Simulation summary

Ga3B4N4P3 in R3m, at the lattice parameters of Al3B4N4P3 | r²SCAN+rVV10 | calculated band-gap energy: 0.0 eV
TiAu4 in I4/m, uniaxial strain ε = -1.5% along [110] | HSE12 | calculated band-gap energy: 0.0 eV